[HSE06 on r²SCAN geometries] SiC in P6₃mc, Sc dopant on the Si sublattice at the C core of the 30° Shockley partial on the basal plane, 4H polytype, Burgers vector 1/3⟨1-100⟩, line along ⟨11-20⟩, glide plane (0001), core structure: glide set, with its core atoms paired along the line, one defect per 12.3 Å of line (remark: the same calculation in r2SCAN missed its lab check in Si): binding energy to the dislocation (positive = attractive) at a Fermi level 0.46 eV above the VBM = 1.64 eV, binding energy to the dislocation (positive = attractive) at a Fermi level 2.39 eV above the VBM = 0.96 eV
[HSE06 on r²SCAN geometries] Si in Fd3̄m, Tl replacing Si at a full screw dislocation, Burgers vector 1/2⟨110⟩, line along ⟨110⟩, core structure: glide set, reconstructed with a double period, one defect per 15.4 Å of line (remark: the same calculation in r2SCAN missed its lab check): binding energy to the dislocation (positive = attractive) at a Fermi level 0.22 eV above the VBM = 0.87 eV, binding energy to the dislocation (positive = attractive) at a Fermi level 0.95 eV above the VBM = 0.56 eV